Calculated properties

compound	space group	case	method	remark	result	observed
ordered AlTe0.5Se0.5	R3m, rhombohedral	-	optB88-vdW	-	bulk modulus 33 GPa	-
Sn4GeC3	P-43m, cubic	-	WC	doubtful: it includes the strain energy of another functional's geometry	energy of formation 0.8 eV/atom	-
gamma-CuI	-	-	GFN1-xTB (tight binding)	-	shear modulus (Hill average) 16.97 GPa; Young's modulus (Hill average) 46.03 GPa; elastic constant C11 66.54 GPa; elastic constant C12 46.50 GPa; elastic constant C44 24.17 GPa	C11 = 45.1 GPa (sphalerite), C12 = 30.7 GPa (sphalerite), C44 = 18.2 GPa (sphalerite)
GeGaSbTe4	-	two-dimensional crystal	DFT-LDA	doubtful	work function 5.2 eV	-
Al2GaBN4	Cm, monoclinic	-	GGA-PBE	doubtful	hole mass (harmonic mean over directions) 1.030 m_e	-
Be3InPBi2	P-6m2, hexagonal	-	PET-MAD-S 1.6 (machine-learned potential)	-	volume 22 Å³/atom	-
SnCdAgIr	P2_1, monoclinic	-	GGA-PBE	-	volume 19 Å³/atom	-
Ni6FeMn	P4/mmm, tetragonal	-0.8% uniaxial strain along [001]	MEAM (force field)	-	volume 11 Å³/atom	-
Hg2SrNa	Fm-3m, cubic	-	r²SCAN	-	volume 28 Å³/atom	-
Hf3PbBa2O9	P4/mmm, tetragonal	-	HSE	-	calculated band gap 4.6 eV	-
w-BN	-	-	GGA-PBE	-	lowest optical phonon at the zone centre (negative if imaginary) 474.9 cm⁻¹	-
TiWC	P3m1	-	SevenNet-0 (machine-learned potential)	-	bulk modulus 224 GPa	-
brookite TiO2	Pbca, orthorhombic	+1.6% biaxial strain in the (010) plane, other dimensions held	PBE0	-	calculated band gap 4.6 eV	unstrained TiO2 (brookite, Pbca): band gap = 3.2 eV
Al2Sc5Sb7	C2/m, monoclinic	-	GGA-PBEsol	-	volume 24 Å³/atom	-
CdSiCS	P3m1, trigonal	-	GGA-PBE	-	hole mass (harmonic mean over directions) 0.413 m_e	-
Sr2TiZrO6	P4/mmm	-	GGA-PBE	-	volume 13 Å³/atom	-